Formula & System & Method & Result \\
\hline
MeOH adsorbed on Ge(110), with one H on each top Ge atom & coverage 0.74 per nm², intact & r2SCAN+rVV10 & shortest non-bonded adsorbate O to surface Ge distance 3.29 Å; maximum change in C–H bond length upon adsorption 0.002 Å; maximum change in O–H bond length upon adsorption 0.002 Å; maximum change in C–O bond length upon adsorption 0.001 Å \\
wurtzite aluminum nitride & Pd$_\text{Al}$, charge -1, spin 1, about Cs symmetry, nucleus: N with 3 Al at 1.84 to 1.85 Å and 1 Pd at 2.13 Å, 2.13 Å from the atom with the most spin, mean of 2 alike & HSE06 & PAW-sphere p spin population of the atom 0.136 electrons \\